DFT-r2SCAN run on orthorhombic ZnAuCe in No. 62 finished: absolute local spin moment on Ce including SOC = 0.99 Bohr magnetons
DFT-r2SCAN run on Rh2PtIn in I4/mmm finished: absolute local spin moment on Rh including SOC = 0.20 Bohr magnetons, absolute local spin moment on Pt including SOC = 0.16 Bohr magnetons, total ms (with SOC) = 0.53 μB per formula unit
DFT-r2SCAN run on cubic Tc7U4Ge6 in No. 229 finished: absolute local spin moment on U including SOC = 0.79 Bohr magnetons, absolute local spin moment on Tc including SOC = 0.22 Bohr magnetons, total ms (with SOC) = 1.93 μB per formula unit
DFT-r2SCAN run on monoclinic Au3Pd4V2 in No. 12 finished: absolute local spin moment on V including SOC = 1.96 Bohr magnetons